We ran SevenNet-0 (machine-learned potential) on a neutral Pd vacancy (site 2 of 4) in Pd13Tl9 (P-3m1) (44-atom cell, Tl-rich) and found that its defect formation energy is 0.19 eV. We ran MS0 on an antimony dopant on a tin site (Sb(Sn)) (7-fold site) in Co3Sn7 (Im-3m, no. 229) (1 out of 28) and found that its density of states within about 0.4 eV of the Fermi level is 0.447 states/eV per atom.